* Ru–ring bond cleavage in adsorbed Ru(cyclo[CCHCHCHCH]) on Ru(0001), giving Ru* and cyclo[CCHCHCHCH]*: rev-vdW-DF2 ruthenium-carbon distance in the activated complex (bond being broken) 2.68 angstrom, ν‡ (magnitude of the imaginary frequency, fixed slab) 141 cm^-1, Q_ads^TS (Bader, net) -0.51 e, zero-point energy correction to the forward activation energy -0.03 eV
* 4H-SiC(0001), with one H on each top Si atom, after adsorbing 24.4 O per nm², removal of one surface atom as SiH(g), 0.98 nm² cell: HSE06//r2SCAN+rVV10 (remark: not checked against measurements; a rebuilt layer, which a real surface needn't reach; an upper bound; on the hexagonally stacked one of this polytype's two terraces) energy required for removal at the least strongly held site found, any ligands being taken from the surface 10.61 eV
* DEA reaction of an isolated Al(OAc) molecule yielding Al⁻ and neutral OAc: B2GP-PLYP-D3(BJ)//ωB97X-D3(BJ) (remark: not checked against measurements) thermodynamic threshold energy at 0 K 5.00 eV
* regular B-N bond near the interface of h-BN on monolayer WSe2, 1.9 Å into the h-BN from interface 1, total charge 0, reaction: among the atoms of B-N + H2, a step that breaks H-H and forms B-H and N-H: r2SCAN+rVV10 (remark: one path at one site in one model; may include a change elsewhere in the stack; not checked against measurements) ΔE_rxn 1.34 eV
* antimony cluster (n = 5) on a graphene support, unreacted with the surface: rev-vdW-DF2 (remark: the same calculation in r2SCAN+rVV10 missed its lab check) energy of the heaped or upright form less the flat-lying form -0.75 eV
* an isolated pair of neutral Ge and W atoms, lowest electronic state found, classical scattering by the repulsive part of the potential, by centre-of-mass energy: scalar-relativistic r2SCAN (remark: not checked against measurements) momentum-transfer cross section at 100 eV 4.59 Å², momentum-transfer cross section at 300 eV 2.94 Å², momentum-transfer cross section at 1000 eV 1.66 Å², momentum-transfer cross section at 3000 eV 0.939 Å²
* wurtzite AlN with Lu on 33.3% of the cation sites, (0001) film at +3% biaxial strain, one quasi-random Al32Lu16N48 cell, single domain: r²SCAN (remark: the same calculation in r2SCAN+rVV10 missed its lab check) clamped-film piezoelectric coefficient d33,f along the film normal 15.43 pm/V
* solid Zr(C7H7)(C5H5) (C7H7 has SMILES C1=CC=C[CH-]C=C1), molecular crystal, space group Pnma, 4 formula units per primitive cell: r2SCAN-D4//rev-vdW-DF2 (remark: the same calculation in rev-vdW-DF2 missed its lab check on differences between like compounds) static energy of sublimation ΔE_sub, phonons and molecular vibrations excluded 95.2 kJ/mol, molar enthalpy of sublimation at T = 298 K 89.2 kJ/mol, D4 vdW part of the vibrationless sublimation energy 52.3 kJ/mol
* the gas-phase dissociative ionization e⁻ + SiCl2(AsH3) → SiCl2⁺ + AsH3 + 2 e⁻: PBE0-D3(BJ)//ωB97X-D3(BJ) (remark: not checked against measurements) thermodynamic threshold energy at 0 K 9.79 eV
* reaction Mo(PhEt)2(g) + 2 chd(g) → Mo(s) + 2 cyclo[C(CHCH2)CHCHCHCHCH](g) + 2 cyclo[CH2CH2CH2CH2CHCH](g), PhEt: ethylbenzene, chd: 1,3-cyclohexadiene: rev-vdW-DF2 (remark: this method missed its lab check, putting depositions too far uphill) electronic energy of reaction -1.18 eV, Gibbs free energy change at 200 °C for gaseous reactants and products each at 1 bar -2.10 eV, Gibbs free energy change at 300 °C for gaseous reactants and products each at 1 bar -2.29 eV, Gibbs free energy change at 400 °C for gaseous reactants and products each at 1 bar -2.48 eV
* elementary step Al(C₂H₅)₂I* → Al(C₂H₅)I* + C₂H₅* on θ-CuAl₂(001) with Al termination: RPBE//rev-vdW-DF2 (remark: this method puts whole depositions too far uphill) reaction energy E_rxn, non-interacting separate adsorbates -0.28 eV
* reaction NiCp(NO)(g) + 2 SiH4(g) → NiSi2(s) + CpH(g) + 7/2 H2(g) + NO(g): ωB97M(2) with measured sublimation enthalpies and rev-vdW-DF2's formation energy of the solid (remark: the same calculation in ωB97M-V missed its lab check) reaction enthalpy ΔH at T = 298 K -0.15 eV